Computed values

r2SCAN predicts that Li<sub>6</sub>BBiN<sub>2</sub> [Cmmm, no. 65] has a calculated band gap of 0.80 eV.
r2SCAN gives ZnP<sub>2</sub>O<sub>6</sub> [C2, no. 5] a formation enthalpy of -2.20 eV/atom. As measured, ZnP2O6 (phase not stated) has a formation enthalpy of -497.9 kcal/mol (single crystal, 298.15 K).